Calculated properties

Within DFT (r2SCAN), CaSnZr2O6 [P4/mmm] is found to have a calculated min. direct gap of 3.098 eV.

A sheet of InSbSeTe2 (on the lattice of BiSbSeTe2) was studied in GLLB-SC, where its calculated min. direct gap equals 1.274 eV.

Within DFT (LDA), rock salt thallium(I) bromide [Fm-3m] (cell parameters taken from TlCl) is found to have a calculated min. direct gap of 1.668 eV. Experimentally, unstrained TlBr (CsCl structure, Pm-3m) has a smallest direct gap of 3.02 eV (4.2 K, X6+ to X6-).

Within r2SCAN+D3(BJ), Sb2GeO5 [Imm2] is found to have a calculated min. direct gap of 1.169 eV.

Within HSE06@PBE, Al2PAs [P-4m2] (cell parameters taken from Ga2PAs) is found to have a calculated min. direct gap of 2.082 eV.

Within HSE06@PBE, PbCdSe2 [R3m] is found to have a calculated min. direct gap of 1.874 eV.

2H-tin disulfide (applied [11-20]–[1-100] shear of +4.5%) was studied in GW (G₀W₀@PBE), where its calculated min. direct gap equals 2.574 eV. Measurements on unstrained SnS2 (CdI2 type (C6), P-3m1) find a smallest direct gap of 2.88 eV (direct transition, optical absorption).

Within DFT (PBEsol), TaVO5 [Pm] (at a pressure of 1.5 GPa) is found to have a calculated min. direct gap of 1.371 eV.